the reaction AlH(CH3)Br* → Al(CH3)Br* + H* on Al/Sc-terminated Al3Sc(111)
functional: harmonic transition-state theory on optB88-vdW//rev-vdW-DF2
remark: the same calculation in rev-vdW-DF2 missed its lab check on barriers
log10 of the forward rate constant in s⁻¹ at 200 °C: 12.9
log10 of the forward rate constant in s⁻¹ at 300 °C: 12.9
log10 of the forward rate constant in s⁻¹ at 400 °C: 13.0
log10 of the site-normalized backward rate constant in s⁻¹ at unit coverages, 300 °C: 9.7
log10 of the reactive sticking probability at 300 °C: 0.0

the reaction Mo(N(CH3)2)* + O* → Mo(CH3NCH2)* + OH* on Mo(110)
functional: harmonic transition-state theory on r2SCAN+rVV10//rev-vdW-DF2
remark: the same calculation in rev-vdW-DF2 missed its lab check on barriers
lg(k_f/s⁻¹) at 200 °C, site-normalised, unit coverages: -1.9
lg(k_f/s⁻¹) at 300 °C, site-normalised, unit coverages: 0.6
lg(k_f/s⁻¹) at 400 °C, site-normalised, unit coverages: 2.4
log10 of the site-normalized backward rate constant in s⁻¹ at unit coverages, 300 °C: 3.3

decomposition of surface-bound CH₃C(CH₂)CH₂ to surface-bound CH₃C(CH)CH₂ and hydrogen adatom on W(110)
functional: harmonic transition-state theory on RPBE//rev-vdW-DF2
log10 of the forward rate constant in s⁻¹ at 200 °C: 10.1
log10 of the forward rate constant in s⁻¹ at 300 °C: 10.7
log10 of the forward rate constant in s⁻¹ at 400 °C: 11.2
log10 of the site-normalized backward rate constant in s⁻¹ at unit coverages, 300 °C: 5.6

the reaction CH3C(CH2)C(CH3)CH2O* → CH3C(CH2)C(CH3)CHO* + H* on Ru(10-15)
functional: harmonic transition-state theory on r2SCAN+rVV10//rev-vdW-DF2
remark: the same calculation in rev-vdW-DF2 missed its lab check on barriers
log10 of the forward rate constant in s⁻¹ at 200 °C: 7.0
log10 of the forward rate constant in s⁻¹ at 300 °C: 8.1
log10 of the forward rate constant in s⁻¹ at 400 °C: 8.9
log10 of the site-normalized backward rate constant in s⁻¹ at unit coverages, 300 °C: -0.9

surface reaction NH₃* + I* ⟶ NH₂* + HI* on the Hf/N-terminated HfN(100) slab
functional: harmonic transition-state theory on RPBE//rev-vdW-DF2
remark: the program warned about an electronic state; a lower path, on which other bonds change too, may exist; freeing the products takes more than this barrier; a lower minimum lies just before the saddle; probably too high; only an estimate, as no saddle converged; a reactant or product has no intact minimum
lg(k_f/s⁻¹) at 200 °C, site-normalised, unit coverages: -9.1
lg(k_f/s⁻¹) at 300 °C, site-normalised, unit coverages: -5.3
lg(k_f/s⁻¹) at 400 °C, site-normalised, unit coverages: -2.6

dissociation of adsorbed CH₃CCH into adsorbed CH₃CC and H on the Al/Ni-terminated NiAl(110) surface
functional: harmonic transition-state theory on optB88-vdW//rev-vdW-DF2
remark: the same calculation in rev-vdW-DF2 missed its lab check on barriers
log10 of the forward rate constant in s⁻¹ at 200 °C: 0.1
log10 of the forward rate constant in s⁻¹ at 300 °C: 2.5
log10 of the forward rate constant in s⁻¹ at 400 °C: 4.3
log10 of the site-normalized backward rate constant in s⁻¹ at unit coverages, 300 °C: 4.9
log10 of the reactive sticking probability at 300 °C: 0.0

reaction Rh(hfac)(CO)2* → Rh(hfac)(CO)* + CO* on Rh(111), hfac: hexafluoroacetylacetonate
functional: harmonic transition-state theory on optB88-vdW//rev-vdW-DF2
remark: the same calculation in rev-vdW-DF2 missed its lab check on barriers
log10 of the forward rate constant in s⁻¹ at 200 °C: 9.5
log10 of the forward rate constant in s⁻¹ at 300 °C: 10.2
log10 of the forward rate constant in s⁻¹ at 400 °C: 10.7
log10 of the site-normalized backward rate constant in s⁻¹ at unit coverages, 300 °C: 10.6
log10 of the reactive sticking probability at 300 °C: 0.0

AlH₃I(a) → AlH₃(a) + I(a) on the Al-terminated (110) face of Al₃Ti
functional: harmonic transition-state theory on r2SCAN+rVV10//rev-vdW-DF2
remark: the same calculation in rev-vdW-DF2 missed its lab check on barriers
log10 of the forward rate constant in s⁻¹ at 200 °C: 9.2
log10 of the forward rate constant in s⁻¹ at 300 °C: 9.8
log10 of the forward rate constant in s⁻¹ at 400 °C: 10.1
log10 of the site-normalized backward rate constant in s⁻¹ at unit coverages, 300 °C: 9.9

decomposition of surface-bound CH₃C(CH₂)(CH₃)NH₂ to surface-bound CH₃C(CH)(CH₃)NH₂ and hydrogen adatom on Cu(111)
functional: harmonic transition-state theory on r2SCAN+rVV10//rev-vdW-DF2
remark: the same calculation in rev-vdW-DF2 missed its lab check on barriers
log10 of the forward rate constant in s⁻¹ at 200 °C: 2.8
log10 of the forward rate constant in s⁻¹ at 300 °C: 4.6
log10 of the forward rate constant in s⁻¹ at 400 °C: 5.9
log10 of the site-normalized backward rate constant in s⁻¹ at unit coverages, 300 °C: 7.7

elementary step *SiIN(C(CH₃)(NCH(CH₃)₂))(CH(CH₃)₂) → *iPr-amd + *SiI on NiSi(111) (Ni/Si-terminated), iPr-amd: N,N'-diisopropylacetamidinate
functional: harmonic transition-state theory on r2SCAN+rVV10//rev-vdW-DF2
remark: the same calculation in rev-vdW-DF2 missed its lab check on barriers; the surface itself rearranges; the saddle has no imaginary mode on a rigid slab; the saddle is mainly another motion than the bond's breaking
log10 of the forward rate constant in s⁻¹ at 200 °C: 8.8
log10 of the forward rate constant in s⁻¹ at 300 °C: 9.6
log10 of the forward rate constant in s⁻¹ at 400 °C: 10.1

Ta(CH₃O)* + H* → Ta* + CH₃OH* step on the Si-terminated (101̄2) facet of TaSi₂
functional: harmonic transition-state theory on optB88-vdW//rev-vdW-DF2
remark: the same calculation in rev-vdW-DF2 missed its lab check on barriers; the saddle is only one stage's, and another may be higher; DFT didn't follow the whole path
lg(k_f/s⁻¹) at 200 °C, site-normalised, unit coverages: -13.3
lg(k_f/s⁻¹) at 300 °C, site-normalised, unit coverages: -8.8
lg(k_f/s⁻¹) at 400 °C, site-normalised, unit coverages: -5.6
log10 of the site-normalized backward rate constant in s⁻¹ at unit coverages, 300 °C: 12.2

decomposition of surface-bound SiCl₂ to surface-bound SiCl and chlorine adatom on Ir(111)
functional: harmonic transition-state theory on optB88-vdW//rev-vdW-DF2
remark: the same calculation in rev-vdW-DF2 missed its lab check on barriers
log10 of the forward rate constant in s⁻¹ at 200 °C: 10.8
log10 of the forward rate constant in s⁻¹ at 300 °C: 11.1
log10 of the forward rate constant in s⁻¹ at 400 °C: 11.4
log10 of the site-normalized backward rate constant in s⁻¹ at unit coverages, 300 °C: 9.5
log10 of the reactive sticking probability at 300 °C: 0.0

the reaction CH3Cl* → CH3* + Cl* on Si-terminated tetragonal WSi2(112)
functional: harmonic transition-state theory on optB88-vdW//rev-vdW-DF2
remark: the same calculation in rev-vdW-DF2 missed its lab check on barriers
log10 of the forward rate constant in s⁻¹ at 200 °C: 6.3
log10 of the forward rate constant in s⁻¹ at 300 °C: 7.2
log10 of the forward rate constant in s⁻¹ at 400 °C: 7.9
log10 of the site-normalized backward rate constant in s⁻¹ at unit coverages, 300 °C: -13.6
log10 of the reactive sticking probability at 300 °C: -4.0

TiI₃(ads) → TiI₂(ads) + I(ads) on Al-terminated γ-TiAl(110)
functional: harmonic transition-state theory on optB88-vdW//rev-vdW-DF2
remark: the same calculation in rev-vdW-DF2 missed its lab check on barriers
log10 of the forward rate constant in s⁻¹ at 200 °C: 9.4
log10 of the forward rate constant in s⁻¹ at 300 °C: 9.9
log10 of the forward rate constant in s⁻¹ at 400 °C: 10.2
log10 of the site-normalized backward rate constant in s⁻¹ at unit coverages, 300 °C: 11.5

dissociation step O₂(ad) → 2 O(ad) on tetragonal MoSi₂(112) with Si termination and 7.3 × 10¹⁴ preadsorbed O atoms per cm², 1.24 nm² cell
functional: harmonic transition-state theory on optB88-vdW//rev-vdW-DF2
remark: the same calculation in rev-vdW-DF2 missed its lab check on clean surfaces' barriers; the surface itself rearranges; the layer rearranges into a lower form than its reference; an adsorbed state may be short-lived; it may split as it lands; the layer has a lower arrangement that the search missed; counts from the reactant's rearranged layer; the top may be too high, as its layer is in a higher form than the reactant's; may include a further rebuilding of the surface
log10 of the forward rate constant in s⁻¹ at 200 °C: 8.1
log10 of the forward rate constant in s⁻¹ at 300 °C: 9.0
log10 of the forward rate constant in s⁻¹ at 400 °C: 9.7

RuO₄(a) → RuO₃(a) + O(a) on the Al-terminated (100) face of RuAl
functional: harmonic transition-state theory on RPBE//rev-vdW-DF2
remark: the surface itself rearranges; the barrier may be too low, as DFT didn't follow the whole path
log10 of the forward rate constant in s⁻¹ at 200 °C: 5.7
log10 of the forward rate constant in s⁻¹ at 300 °C: 7.0
log10 of the forward rate constant in s⁻¹ at 400 °C: 8.0